First-principles data

HfPtSi (Pnma) was studied in GGA-PBEsol (remark: without LO-TO splitting), where its top zone-centre optical mode equals 400 cm-1.